Computed values

K2Sr2AsP (P-4m2), on the lattice of K2Ba2AsP
functional: HSEsol+SOC
calculated band gap: 1.4 eV

Ta3Se2 (I4/mmm)
functional: vdW-DF-cx
calculated band gap: 0.0 eV

SrAgO$_{2}$ (C2/m)
functional: r2SCANh
calculated band gap: 1.5 eV

Zr$_{3}$RhPd$_{2}$Al$_{3}$ (P$\bar{6}$2m)
functional: PBEsol+DMFT
calculated band gap: 0.0 eV